First-principles data

Within r²SCAN ΔSCF on r²SCAN+rVV10 geometries, a surface Al atom (bonded to F and 4 O, and to O of the adsorbate; 1.8 Å below the adsorbate-free surface's top heavy atom) beside intact adsorbed MeOH on amorphous Al2O3 with 7.2 F atoms/nm² (adsorbate coverage of 0.90 per nm²) (remark: its lab check passed, but had no case like this; one small patch, and a learned potential made the glass; the surface is metastable, as it has a lower form) is found to have a ΔEB(Al 2p3/2) relative to the substrate line of 0.74 eV, an initial-state contribution to the Al 2p3/2 core-level shift relative to the substrate peak of 0.53 eV and a final-state relaxation term in BE(Al 2p3/2) − BE(substrate Al 2p3/2) of 0.21 eV.